DFT results

HSE06 predicts that N on O's site next to Ti on Hf's site in monoclinic HfO2 [P21/c] (charge +2, spin 1/2, on the O site with 3 Hf at a mean 2.08 Å, about C1 symmetry, nucleus: Hf with 7 O at 2.02 to 2.25 Å, 3.04 Å from the atom with the most spin) has a spin-up minus spin-down electron count in the atom's Voronoi cell of 0.011 electrons, a s-projected spin magnetization within the atom's PAW sphere of 0.001 electrons, a p contribution to the site's PAW-sphere spin magnetisation of 0.001 electrons and a d-projected spin magnetization within the atom's PAW sphere of 0.008 electrons.